When trigonal SnSeS in P3̄m1, #164 (2/2 superlattice) is calculated with r2SCAN+D3(BJ), the volume is 24.6 Å³ per atom.
When hexagonal HgAs₂ in P6₃/mmc, #194 is calculated with RPA@r2SCAN (remark: doubtful: it includes the strain energy of another functional's geometry), the energy of formation is 0.07 eV per atom.